{"formula": "C14 ErMg2", "case": "(10-10) surface, Er2Mg-terminated, with 2 Mg beneath", "xc": "r²SCAN", "surface energy [J/m2]": 0.99}
{"formula": "intermetallic La5Ir2", "sg": "C2/c, no. 15", "case": "(110) surface, terminated by a half layer of La, with a half layer of La and Ir beneath", "xc": "r²SCAN", "surface energy [J/m2]": 0.85}